TiAl5 (P-62m) was studied in EAM (force field), where its ΔE_mix vs. P63/mmc Ti and P63/mmc Al equals -196.1 meV atom⁻¹. Within DFT-PBEsol, TiAl (Amm2) (remark: doubtful: it includes the strain energy of another functional's geometry) is found to have a ΔE_mix vs. P63/mmc Ti and P63/mmc Al of -286.2 meV atom⁻¹.